{"compound": "α-cristobalite SiO2(101) with 4.9 single silanols per nm²", "system": "band of the C-C stretch of CH bonded to two C and Ru (mixed with the bend of CH bonded to two C and Ru; the higher in wavenumber of 2 such; 2 modes per cell) at the reacting site before the step O-Ru(C5H5)* + H2O → O-Ru(OH)* + CpH (earlier: RuCp2 binds at O-H and loses Cp as CpH), 1.6 nm² cell", "method": "r2SCAN+rVV10", "remark": "such values missed their lab check in r2SCAN+rVV10", "ω_harm (intensity-weighted mean) [cm^-1]": 1370, "harmonic wavenumber after deuteration (H → D) [cm^-1]": 1343}